W<sub>3</sub>MoS<sub>6</sub>Te<sub>2</sub> (space group No. 156), neutral sulfur vacancy (site 4 of 6), 36-atom cell, from the pure elements | PBEsol (remark: doubtful: it includes the strain energy of another functional's geometry) | formation energy E<sub>f</sub>: 3.72 eV
AcMoGeO<sub>6</sub> (space group No. 149), neutral molybdenum self-interstitial, 27-atom cell | HSE06 (remark: doubtful) | total magnetization of the cell: 5 Bohr magnetons | maximum site-projected spin moment: 1.635 Bohr magnetons
tribarium silicate (space group No. 140), silver-on-silicon substitution, 1 in 4 | WC | theoretical largest spacing between adjacent energy levels near the Fermi level: 2.771 eV | theoretical gap between the highest occupied and lowest unoccupied levels: 0.000 eV
TiHfTaSe<sub>6</sub> (space group No. 8), 2D form, 2 layers | LDA | average DOS within approximately ±0.2 eV of the Fermi level: 0.439 states/eV per atom
HoVO4 (space group I41/amd), (110) surface, 5.0 Å film | PBEsol | total magnetic moment per atom: 0.67 μ_B/atom
Pd<sub>6</sub>Ge<sub>2</sub>S(10-10) (space group No. 189), 17.9 Å film | HSE06 | average DOS within approximately ±0.2 eV of the Fermi level: 0.329 states/eV per atom
epsilon-tantalum nitride (space group No. 189), gallium-on-tantalum substitution (6-fold site), 1 in 18 | HSE06 | average DOS within approximately ±0.4 eV of the Fermi level: 0.112 states/eV per atom
Hf<sub>6</sub>FeGe<sub>2</sub> (space group No. 157), neutral nitrogen interstitial defect, 27-atom cell | HSE06 | average DOS within approximately ±0.4 eV of the Fermi level: 0.533 states/eV per atom